Simulation summary

Crystal  Space group  Case  Method  Remark  Result
clean GaAs(110)  -  etch step *GaBr + Br2(g) → *GaBr-Br + Br (on 1 As), where Br is shared with Ga (Br2 splitting its Br-Br bond; once the site has reacted with 1 Br2), 1.35 nm² cell  r2SCAN+rVV10  its k-points omit Γ, so the gap may be too wide; the molecule first splits at other atoms; the saddle covers only a later part of the step  calculated transition-state bandgap of the thin slab with surface states 1.49 eV
iodine replacing one host atom in the outermost plane of the ruthenium (10-11) surface  -  I relaxes off the site  RPBE on rescaled rev-vdW-DF2 geometries  the same calculation in rev-vdW-DF2 missed its lab check on pure metals; metastable, as the impurity lies lower away from the site  substitution energy ΔE_sub (I source: HI gas minus 0.5 H2, Ru sink: solid Ru) -0.97 eV; segregation energy E_seg with respect to the same type of site at a depth of 4.4 Å (negative if this site is favoured) -5.07 eV
gaseous Fe(OAc)3  -  name: tris(acetato)iron  binary-encounter-Bethe (BEB) theory on G0W0 levels//ωB97X-D3(BJ)  not checked against measurements  total electron-impact ionization cross section at the peak 26.3 Å²; position of the maximum in the electron ionisation cross-section 91 eV
ScAl  Pm-3m  isolated 0.51 nm thick (100) slab, 3 atomic layers, both faces Al-terminated, 300 K, current along [010]  r²SCAN  not checked against measurements; another spin state competes  width-normalized ballistic conductance 4.36 G₀/nm; area-normalized ballistic conductance 0.668 ×10¹⁵ S/m²; (G_bal/A)/(G_bal/A)_bulk 1.76; σ/σ_bulk (same constant τ) 2.27